## Mg at the coincidence-site interface formed by Mo(110) and 3C-SiC(111) with Si termination, solute coverage 1 atom per 0.84 nm², 6:5 coincidence cell, 19.5° rotation, SiC strained 2.3% and 0.2%
r²SCAN results
remark: not checked against measurements; an idealized interface, with no sites tried inside the SiC
free-surface segregation energy from a substitutional site in bulk Mo (negative if bound) (solute on the Mo fracture surface): -1.56 eV